First-principles data

| Compound | Space group | System | Method | Remark | Result |
|---|---|---|---|---|---|
| alpha-quartz SiO2 | P3221 | S–Ga defect pair (S_O–Ga_Si), charge +2, spin 1/2, about C1 symmetry, nucleus: Ga with 4 O at 1.74 to 2.01 Å, part of the defect, 3.6 Å from the atom with the most spin | PBEsol on HSE06 geometries | the isotropic part lacks core polarization | gallium-69 contact hyperfine constant -2.56 MHz; ⁶⁹Ga anisotropic hyperfine parameter b (A∥ = a + 2b) 0.69 MHz |
| gas-phase reaction TiCpF3 → TiCpF2 + F | - | - | PBE0-D3(BJ) | - | ΔS(298 K, 1 bar) for the reaction 145 J/(mol K) |
| InP | - | P–Be defect pair (P_In–Be_In), lowest formation energy configuration for each q | r²SCAN | - | algebraically smallest eigenvalue of P_ij, the elastic dipole tensor, in the -1 charge state with E_F at the valence-band edge (positive if the crystal expands) -19.9 eV; intermediate principal double-force moment of the defect (elastic dipole, positive = expansive), charge -1, Fermi level at the top of the valence band -18.8 eV; largest principal value of the elastic dipole tensor in charge state -1 with the Fermi level at the VBM (positive for lattice expansion) -3.5 eV |
| reaction Ru(chd)(CO)3* → Ru(CO)3* + chd* on Ru(0001) precovered with 3.8 CO per nm² | - | 1.59 nm² cell, chd: 1,3-cyclohexadiene | optB88-vdW//rev-vdW-DF2 | the same calculation in rev-vdW-DF2 missed its lab check on clean surfaces' barriers; only an estimate, as no saddle converged; the clean surface's value is doubtful | change in transition-state energy from the clean surface, with both energies relative to the gas 0.06 eV |
| ZrO2(-111) (monoclinic, fluorinated surface, 18.0 F/nm²) | - | reaction Zr(C2H5)* + 3 F* → Zr vacancy + ZrF3(C2H5)(g) at a top Zr atom (originally bonded to 6 F; already out on the surface, 6.4 Å from its lattice site), rebuilt surface, 1.33 nm² simulation cell | HSE06-D3(BJ)//r2SCAN+rVV10 | not checked against measurements; includes a rearrangement of the surface; the surface has many rebuilt forms, and lower ones may exist; the surface is metastable, as it has a lower form | desorption energy (E_des) of the etch product 2.36 eV |
| O vacancy close to the interface of a HfO2/SiO2 gate stack on Si0.75Ge0.25(001) biaxially strained to match Si | - | 0.9 Å into the amorphous SiO2 from interface 1, the upper (001) face of Si0.75Ge0.25 against SiO2, at a site bonded to 2 Si, Fermi level at the VBM of Si0.75Ge0.25, against O2 molecules | r²SCAN | one site in one model; not checked against measurements | formation energy of the defect with charge q = 0 5.43 eV |
| reaction Hf(N(CH3)2)3(Cp)* + H* → Hf(N(CH3)2)3* + CpH* on Si-terminated HfSi(210) (axes b < c < a) | - | - | rev-vdW-DF2 | this method puts whole depositions too far uphill | Δ_rE for separately adsorbed species -0.93 eV |
| substitutional tungsten (W_Zn) with additional hydrogen near the a-HfO2/a-InGaZn4O7 heterointerface | - | a-InGaZn4O7 side of interface 1, d = 2.7 Å | HISS | one site in one model; includes a wider rearrangement of the stack; an unsure charge correction; its depth differs with its charge; not checked against measurements | passivation reaction energy at the midgap Fermi level of amorphous InGaZn4O7, chemical potential set by H2 molecules (negative if exothermic) -1.36 eV |
| second transition state in the aqueous cleavage of the Ti-N bond of Ti(OH)3-NHTi(OH)3 (a cluster model of the oxidised surface of a nitride of Ti) by HO2⁻ (keeping its O-O bond) | - | 3 further explicit waters, etchant at 1 mol/L, a path on which the metal first binds the new group; at this point: H transfer | ωB97M-V/SMD//B3LYP-D4 | - | Wiberg bond order (WBO) of the titanium–nitrogen bond to the leaving group 0.50; IAO partial charge of the central Ti 1.37 e; charge of the departing N atom in the intrinsic atomic orbital basis -0.96 e |
| β-Si3N4(0001) with surface densities of 6.0 nm⁻² for NH2 and 6.0 nm⁻² for NH | - | band of the twist of CH2 bonded to C and N (mixed with the rock of CH3 bonded to C; the lower in wavenumber of 2 such; one mode per cell) at the reacting site before the step N-Hf(NH2)(NEtMe)2* + NH3 → N-Hf(NH2)2(NEtMe)* + HNEtMe (earlier: Hf(NEtMe)4 binds at N-H and loses NEtMe as HNEtMe, then NH3 replaces the grafted group's NEtMe with NH2, releasing HNEtMe), cell area 1.5 nm² | rev-vdW-DF2 | not checked against measurements | per-cell infrared absorption intensity for light polarized normal to the surface 0.1 km/mol |
| HfSiO4 | I41/amd | P on Si's site next to a vacancy of Hf, charge 0, spin 1/2, about C1 symmetry, nucleus: O with 1 Si at 1.70 Å and 1 Hf at 2.36 Å, with the most spin | PBEsol on HSE06 geometries | this charge is never the stable one | ¹⁷O hyperfine coupling (A_xx + A_yy + A_zz)/3 -17.3 MHz; anisotropic ¹⁷O hyperfine coupling constant b (A∥ = a + 2b) -92.7 MHz; eQV_zz/h at the ¹⁷O nucleus -9.61 MHz; local spin population from Voronoi analysis 0.636 electrons |
| amorphous In-Ga oxide (In:Ga = 1:2) | - | Ga atom (bonded to 4 O; 3.56 Å from the defect) at an O vacancy (charge +2; the missing O was bonded to 3 In and 1 Ga; nearest metals In at 2.3 Å, In at 2.3 Å, Ga at 2.5 Å, In at 2.9 Å and Ga at 3.6 Å) | LAK on r2SCAN geometries | such values missed their lab check; a learned potential made the glass; includes a lasting rearrangement of the glass | ⁷¹Ga quadrupolar coupling constant C_Q -21.3 MHz |
| corundum-type Ga2O3 | - | P dopant on an O site, q = +5, P displaced from the lattice site on relaxation, similar to a vacancy–interstitial complex | r2SCAN + T-matrix | not checked against measurements; the defect's scattering is probably a little low; a charged defect's resonance can depend on the cell's size | lowest phonon resonance frequency (sharp or broad resonance) in the scattering phase shifts 2.6 THz |
| two-atom system of uncharged Os and Hg in free space | - | ΔE = E_pair − ΣE_atom, lowest electronic state identified | scalar-relativistic Hartree-Fock | not checked against measurements | interaction energy ΔE_int at 0.45 Å 7979.3 eV; interaction energy ΔE_int at 0.5 Å 5542.3 eV; interaction energy ΔE_int at 0.6 Å 2855.0 eV; interaction energy ΔE_int at 0.7 Å 1589.6 eV; interaction energy ΔE_int at 0.8 Å 924.1 eV; interaction energy ΔE_int at 0.9 Å 554.9 eV |
| interstitial Si near the interface of Si4O5N2 on Si(001) | - | 1.2 Å into the Si from interface 1, bonded to 1 N + 1 O + 1 Si at charge +2, bonded to 1 N + 3 Si at charge 0 | HSE06 | one site in one model; this method missed its lab check | thermodynamic transition level ε(+2/0) relative to the Si valence band maximum 0.37 eV; thermodynamic transition level (+2/0), energy below the conduction band minimum of Si 0.76 eV; (+2/0) charge transition level above the VBM of amorphous Si4O5N2 2.86 eV; energy from the +2/0 transition level up to the amorphous Si4O5N2 CBM 3.14 eV |
| IrSi | Pnma | Br interstitial migration, in its equilibrium configuration Br kicks out a host Si atom and occupies its site | RPBE on rescaled r2SCAN geometries | not checked against measurements; the lowest interstitial has a host atom off its site, which may take a high barrier to reach; the small cell strains the interstitial, raising its energy; the small cell strains the saddle, raising its energy | classical migration barrier in the [010] direction (no zero-point correction) 1.34 eV; diffusion barrier along [010] with r2SCAN zero-point correction 1.34 eV |